Q: What does r2SCAN with HSE06 band edges give for c-BN(110) covered by Re (remark: this method failed its lab check)?
A: The electron injection barrier is 3.08 eV and the hole injection barrier is 2.70 eV.

Q: What does r2SCAN+rVV10 give for TiSi2(111) [Fddd] on top of hexagonal WSe2(0001) (remark: this method failed a lab check: work of separation)?
A: The work per unit area to separate the interface into two free surfaces is 0.38 J/m^2.

Q: What does r2SCAN+rVV10 with HSE06 band edges give for F-43m CuBr(110) on P-4m2 AlGaAs2(100) [zincblende (110)], fit 3 (remark: this method missed its lab check)?
A: The barrier height for holes going from CuBr to AlGaAs2 is -0.63 eV and the barrier height for electrons going from AlGaAs2 to CuBr is -0.19 eV.

Q: What does dielectric-dependent PBE0 give for the interface between a-Mg0.7Hf0.3O1.3 and GaN (remark: a learned potential made the glass)?
A: The theoretical E_g (insulator) is 5.996 eV.

Q: What does r2SCAN+rVV10 give for cubic HfMo2(100) on top of cubic YSe(100)?
A: The work per unit area to separate the interface into two free surfaces is 2.11 J/m^2, the shortest interatomic distance across the interface is 2.54 Å and the contact potential is 1.00 eV.

Task: estimate the r2SCAN+rVV10 result for Ta(110) on a Co-terminated CoSi(111) (FeSi structure) substrate (remark: this method failed its lab check).
Answer: reversible work per unit area to separate the interface into two free surfaces 4.44 J/m^2, adhesion work (no more than twice the surface energy of the metal) 4.44 J/m^2 and Young–Dupré contact angle 56 °

Task: estimate the r2SCAN+rVV10 with dielectric-dependent hybrid r2SCAN band edges result for Fd-3m Si(110) on P-4m2 AlGaAs2(112) [zincblende (110)], fit 3 (remark: not checked against measurements).
Answer: barrier height for holes going from Si to AlGaAs2 0.14 eV and barrier height for electrons going from AlGaAs2 to Si -0.61 eV

Q: What does r2SCAN with hybrid band edges give for the interface between a-Zr0.8Nb0.2O2.1 and GaN (remark: a learned potential made the glass; this method failed a lab check: barrier for electrons)?
A: The CBO (Zr0.8Nb0.2O2.1 minus GaN) is 1.119 eV.